Calculations on the Σ13(134) GB of Cu (V_Cu at the tightly packed site) with DFT (r2SCAN) yield a segregation energy per defect of -1.16 eV, a grain boundary excess energy of 0.966 J m⁻², an excess volume per unit grain boundary area of 0.294 Å and a specific resistance of 0.1323 fΩ m².

With PET-MAD (a learned potential, grain ang: 16, relaxed ang: 12), we obtain for the Mo Σ5(310) GB with two C interstitials (sites 1 and 2) in a 2× supercell a segregation energy per defect of -1.78 eV, a grain boundary excess energy of -0.18 J m⁻² and an excess volume per unit grain boundary area of 0.559 Å.

Calculations on a Σ3 (110) twist boundary in molybdenum with interstitial oxygen at position 2 with DFT (r2SCAN) yield a segregation energy per defect of -1.61 eV, a grain boundary excess energy of -0.521 J m⁻², an excess volume per unit grain boundary area of 0.313 Å and a specific resistance of 1.157 fΩ m².

Calculations on a Σ17(410) grain boundary in Cu with C for its roomy atom with PET-MAD (a learned potential) yield a segregation energy per defect of 0.493 eV, a grain boundary excess energy of 1.26 J m⁻² and an excess volume per unit grain boundary area of 0.696 Å.

With PET-MAD (a learned potential), we obtain for the S-doped Ru (101̄3) GB (model 2, interstitial site 1) a segregation energy per defect of 0.182 eV and an excess volume per unit grain boundary area of 0.652 Å.

Calculations on a W Σ3(111) grain boundary with B at interstitial site 1 (3-fold supercell) with r2SCAN (relaxing) yield a segregation energy per defect of -3.18 eV, a grain boundary excess energy of 1.64 J m⁻² and an excess volume per unit grain boundary area of 0.409 Å.

With PET-MAD (a learned potential), we obtain for Cu Σ3(111) GB + O_i (interstitial site 1) + V_Cu (loose site) in a 3× cell a segregation energy per defect of -0.428 eV, a grain boundary excess energy of 0.341 J m⁻² and an excess volume per unit grain boundary area of 1.08 Å.

Calculations on a (11-23) grain boundary in Ru with C in hole 1 with PET-MAD (a learned potential) yield a segregation energy per defect of -1.00 eV, a grain boundary excess energy of 1.04 J m⁻² and an excess volume per unit grain boundary area of 0.436 Å.

Calculations on a Σ13(510) grain boundary in Cu, second form, with S for its roomy atom with PET-MAD (a learned potential) yield a segregation energy per defect of -0.857 eV, a grain boundary excess energy of 0.616 J m⁻² and an excess volume per unit grain boundary area of 0.720 Å.

Calculations on a Σ3(112) grain boundary in Ir with S in hole 1 with PET-MAD (a learned potential) yield a segregation energy per defect of -0.63 eV, a grain boundary excess energy of 0.287 J m⁻² and an excess volume per unit grain boundary area of 0.763 Å.

With PET-MAD (a learned potential), we obtain for the Ru (101̄1) grain boundary with O at interstitial site 1 a segregation energy per defect of -1.12 eV, a grain boundary excess energy of -0.962 J m⁻² and an excess volume per unit grain boundary area of 0.573 Å.

With PET-MAD (a learned potential), we obtain for a Σ27(552) grain boundary in Mo with S for its roomy atom and its tight atom taken out a segregation energy per defect of -1.50 eV and an excess volume per unit grain boundary area of 0.883 Å.

Calculations on a Σ19(116) grain boundary in Mo with C in hole 3 and S for its roomy atom and O for its tight atom with DFT (r2SCAN) yield a segregation energy per defect of -1.55 eV, a grain boundary excess energy of -0.293 J m⁻², an excess volume per unit grain boundary area of 1.23 Å and a specific resistance of 1.298 fΩ m².

Calculations on a (112̄1) GB in Ru with C and B interstitials at sites 1 and 2 respectively with PET-MAD (a learned potential) yield a segregation energy per defect of -0.201 eV, a grain boundary excess energy of 0.374 J m⁻² and an excess volume per unit grain boundary area of 0.599 Å.

With PET-OMATPES (a learned potential), we obtain for a Σ11(113) Co grain boundary with N segregated to interstitial site 1 a segregation energy per defect of -0.17 eV, a grain boundary excess energy of 0.314 J m⁻² and an excess volume per unit grain boundary area of 0.416 Å.

With DFT (r2SCAN), we obtain for the Mo Σ5(310) GB with C_i (site 1) + O_i (site 2) + C_Mo (tight site) a segregation energy per defect of -1.92 eV, an excess volume per unit grain boundary area of 1.52 Å and a specific resistance of 2.179 fΩ m².